According to r2SCAN+U+rVV10, MnAl2I2Br6 (C2/m, No. 12) has a closest Al–Br contact distance of 2.27 angstrom, a closest Al–I contact distance of 2.54 angstrom and a closest Mn–Br contact distance of 2.70 angstrom.